DFT results

Within PBEsol + Landauer transport, C impurity at the fcc Rh Σ9 (114)[1-10] symmetric tilt GB (interstitially segregated, 0.82 solute atoms per square nanometre) (remark: the same calculation in r2SCAN missed its lab check on pure metals' clean boundaries; may not be converged) is found to have a change in specific resistance relative to the clean grain boundary of 0.023 fΩ m², an areal resistance of 0.441 fΩ m², an average electron reflection coefficient of 51.0 % and a Landauer conductance per unit cross-sectional area of 1.155 ×10¹⁵ S/m².